| Compound | System | Functional | Remark | Hirshfeld spin population on the bis(trimethylsilyl)amido ligand |
|---|---|---|---|---|
| gaseous BCl2(hmds)⁻ | doublet, anion of: (bis(trimethylsilyl)amino)dichloroborane | ωB97X-D3(BJ) | the ion is at best metastable | 0.24 |